[GW (G₀W₀@PBE)] zinc-blende InP [F-43m]: computed band gap Eg = 0.89 eV; vs experimental value: band gap = 1.29 eV (298 K)
[GGA-PBE] Hf2Ni2Al [P4/mbm], under biaxial strain of -0.8% in the (001) plane: a-axis lattice constant = 6.928 Å, cell length c = 3.334 Å, mass density = 10.40 g cm⁻³, ⟨dNN⟩ = 2.583 Å, distance from hafnium to the closest atom in its first coordination shell = 2.585 Å, longest Hf bond length in the first coordination shell = 2.672 Å